| formula | space group | case | method | remark | result |
|---|---|---|---|---|---|
| germanium phosphide | - | point defect O(P) in a sheet, 1/18 substitution | PBEsol | doubtful | net spin moment of the cell 0.499 μB; largest spin moment on one atom 0.020 μB |
| Cu2GaAlTe4 | I-42m | neutral point defect V(Te), 32-atom simulation cell, with respect to the elemental phases | PBEsol | doubtful | defect formation energy 2.67 eV |
| Hf3Au5 | P4/mmm | - | r2SCAN+rVV10 | doubtful: it includes the strain energy of another functional's geometry | energy of formation -0.57 eV/atom |
| Co4ZnGa3 | R-3m | - | PBEsol | - | lattice constant a 4.008 Å; lattice constant c 19.64 Å; density 9.304 g/cm³; mean distance to the nearest neighbour 2.437 Å; shortest distance between two atoms 2.426 Å |
| (11-20)-oriented SrBeSbH surface | P3m1 | 8.4 Å thick | r2SCAN+D3(BJ)-ATM | - | surface energy 0.90 J/m2 |
| GaAl2As3 | Pm | neutral Al-on-As antisite (site 6 of 6), 24-atom cell, from the pure elements | HSE06 | doubtful: it includes the strain energy of another functional's geometry | defect formation energy 3.80 eV |
| Sc2MoSi2 | P4/mbm | - | LDA | - | density of states within about 0.4 eV of the Fermi level 0.647 states/eV per atom |
| vanadium diselenide | P-6m2 | nanosheet, number of layers: 4 | optB88-vdW | - | density of states within about 0.2 eV of the Fermi level 0.370 states/eV per atom; spin polarisation near the Fermi level -61.13 %; largest spin moment on one atom 1.002 μB |
| Ga3Al2BAs6 | P1 | point defect Ge(Al) (site 1 of 2), 1/4 substitution | r2SCAN | - | lattice constant a 3.926 Å; lattice constant b 6.797 Å; lattice constant c 10.37 Å; mean distance from the doped site to its 4 nearest neighbours 2.504 Å; change in volume per atom 0.891 % |
| SrSnP2O8 | P-3 | neutral H interstitial, 36-atom cell, from the pure elements | N12 | doubtful | defect formation energy 0.73 eV |
| (001)-oriented LaRhGe2 surface | Cmcm | 6.5 Å thick | HSE06 | doubtful: it includes the strain energy of another functional's geometry | surface energy 1.17 J/m2 |
| Ba2Cd2Se3SO16 | P1 | - | MACE-MPA-0 (machine-learned potential) | - | bulk modulus 40 GPa |